First-principles data

- Ru(0001) without adsorbates, recoil ejection of Ru from the surface, single trajectory, 8.643 eV recoil of the topmost Ru atom along the outward surface normal, 9 Ru–Ru bonds to the substrate, cell area 0.76 nm², T = 0 K: r²SCAN molecular dynamics site-projected magnetic moment of the Ru (atomic spheres) at 137.6 fs 3.13 μB, site-projected magnetic moment of the Ru (atomic spheres) at 173.6 fs 3.22 μB, site-projected magnetic moment of the Ru (atomic spheres) at 215.6 fs 3.28 μB